Calculated properties

Calculations on Fe2In (space group P-3m1) with LDA+SOC yield a DOS near E_F (about ±0.2 eV) of 0.609 states/eV per atom, a maximum local spin moment of 2.315 μ_B and a largest orbital moment magnitude on any atom of 0.065 μ_B.